Computed values

Formula	Space group	System	Functional	Electronic density of states near the Fermi level (within about 0.2 eV) [states/eV per atom]	Elastic strain energy [meV per atom]	Average in-plane normal stress (+ tensile, − compressive) [GPa]
cubic Ni4N	P-43m, cubic	-1% biaxial strain in the (001) plane	GGA-PBEsol	0.889	0.135	-0.295